Simulation summary

Compound  Theory  Remark  Minimum energy thermochemically required for the reaction at 0 K [eV]
gas-phase ion-pair formation e⁻ + HfBr(NMe2) → HfBr⁻ + NMe2⁺ (rearranged) + e⁻  PBE0-D3(BJ)//ωB97X-D3(BJ)  not checked against measurements; the spin-orbit correction may lower a closed shell slightly too much  9.27
gas-phase dissociative electron attachment e⁻ + Ti(SiMe3)(OMe)3 → Ti(OMe)3⁻ + SiMe3  ωB97M-V//ωB97X-D3(BJ)  not checked against measurements  1.93